At the r2SCAN+U and HSE06 level, triclinic FeTi4(PO4)6 (P-1, no. 2) shows a highest polar longitudinal optical phonon frequency of 1291 cm-1.
At the r2SCAN level, tetragonal La2Hf2O5S2 (I4/mmm, no. 139) shows a highest polar longitudinal optical phonon frequency of 962 cm-1.
According to r2SCAN+U and HSE06, monoclinic Ca2CrAsO6 (P2_1/m, no. 11) has a highest polar longitudinal optical phonon frequency of 784 cm-1.
At the r2SCAN and HSE06 level, trigonal LiPdGaF6 (P-31c, no. 163) shows a highest polar longitudinal optical phonon frequency of 594 cm-1.
At the r2SCAN and r2SCAN+rVV10 level, orthorhombic Ag3NbSe2S2 (Cmm2, no. 35) shows a highest polar longitudinal optical phonon frequency of 396 cm-1.
At the r2SCAN level, monoclinic lithium trihydrogen selenite (Li(H2SeO3)(HSeO3)) (Pc, no. 7) shows a highest polar longitudinal optical phonon frequency of 3276 cm-1.
According to r2SCAN, monoclinic YSbF8 (P2_1/m, no. 11) has a highest polar longitudinal optical phonon frequency of 722 cm-1.
According to r2SCAN, monoclinic Sr2P6O17 (P2_1, no. 4) has a highest polar longitudinal optical phonon frequency of 1385 cm-1.
According to r2SCAN+U and HSE06, orthorhombic nickel gallate (NiGa2O4) (Imma, no. 74) has a highest polar longitudinal optical phonon frequency of 728 cm-1.
According to r2SCAN+U and HSE06, AgNiIrF6 (P-31c) has a highest polar longitudinal optical phonon frequency of 538 cm-1.
According to r2SCAN, LaBiCu2O2Se2 (P4mm) has a highest polar longitudinal optical phonon frequency of 510 cm-1.
According to r2SCAN, orthorhombic PtSnS (Pca2_1, no. 29) has a highest polar longitudinal optical phonon frequency of 330 cm-1.
At the r2SCAN level, orthorhombic SmBS3 (Pna2_1, no. 33) shows a highest polar longitudinal optical phonon frequency of 897 cm-1.
According to r2SCAN, baddeleyite-type titania has a highest polar longitudinal optical phonon frequency of 850 cm-1.
At the r2SCAN level, monoclinic LiBeN (P2_1/c, no. 14) shows a highest polar longitudinal optical phonon frequency of 1148 cm-1.
At the r2SCAN+U and HSE06 level, fresnoite-type Ba2VSi2O8 shows a highest polar longitudinal optical phonon frequency of 1095 cm-1.
According to r2SCAN and r2SCAN+rVV10, orthorhombic Ag2GeTeS2 (Imm2, no. 44) has a highest polar longitudinal optical phonon frequency of 419 cm-1.
According to r2SCAN+rVV10 and HSE06, tetragonal Mg4MnSe5 (I-4, no. 82) has a highest polar longitudinal optical phonon frequency of 337 cm-1.
At the r2SCAN and r2SCAN+rVV10 level, tetragonal KPdPS4 (P4_2/mnm, no. 136) shows a highest polar longitudinal optical phonon frequency of 605 cm-1.
According to r2SCAN+U and PBEsol+U, cubic Co3MnTe4 (P-43m, no. 215) has a highest polar longitudinal optical phonon frequency of 223 cm-1.
At the r2SCAN level, monoclinic Ba2(PO4)I (P2_1/c, no. 14) shows a highest polar longitudinal optical phonon frequency of 1096 cm-1.
According to r2SCAN+U and HSE06, monoclinic SrW2O6 (C2/m, no. 12) has a highest polar longitudinal optical phonon frequency of 772 cm-1.
According to r2SCAN and r2SCAN+rVV10, Cs2AgSbCl6 double perovskite (Fm-3m) has a highest polar longitudinal optical phonon frequency of 263 cm-1.
At the r2SCAN and HSE06 level, tetragonal Zn2MnWN4 (I-42m, no. 121) shows a highest polar longitudinal optical phonon frequency of 820 cm-1.